* gaseous Ru(CO)(PF3), name: carbonyl(trifluorophosphine)ruthenium: ωB97M-V//ωB97X-D3(BJ) (remark: a ground state's spin is unsure) Ru 4d component of the MO emptied upon vertical ionization 82 %, Ru 5s component of the MO emptied upon vertical ionization 12 %, root-mean-square (RMS) radius of the orbital from which the electron is removed in vertical ionization 1.3 Å